Q: What does r²SCAN+rVV10 give for an O-Hf3 dangling bond near the amorphous-HfO2/monolayer-MoS2 heterointerface (at a depth of 1.5 Å in amorphous HfO2 from interface 2) (remark: one site in one model; a metastable level in HSE06; the defect moves or rebonds away from this site; the same calculation in HSE06 missed its lab check)?
A: The transition level above valence band of monolayer MoS2 (+1/0) is 0.23 eV.